DFT results

Br6 Hg3 Se2 Zr1(001) surface (#14), 20.3 Å film
functional: r2SCAN+D3(BJ)-ATM
IP: 6.23 eV

Cd1 Cu2 Se3 Si1 Te1(010) surface (#8), 12.3 Å film
functional: r2SCAN meta-GGA
electron affinity (EA): 4.12 eV